Calculated properties

RPBE gives an AgTa₅(110) slab (Cmmm) an adsorption energy of O by RPBE of -2.64 eV. RPBE predicts that an AlIn₅Rh₃Te(010) slab (Fmm2) has an adsorption energy of O by RPBE of 0.66 eV, an adsorption energy of CO by RPBE of -1.60 eV and an adsorption energy of O less that of CO by RPBE of 2.26 eV. RPBE gives a Zr₃AsS₄(0001) slab (R-3m) an adsorption energy of O by RPBE of 0.52 eV. RPBE gives the (010) surface of CuPt3AlSn3Te4 (P1) (slab: large) an adsorption energy of O by RPBE of -0.18 eV, an adsorption energy of CO by RPBE of -0.67 eV and an adsorption energy of O less that of CO by RPBE of 0.49 eV.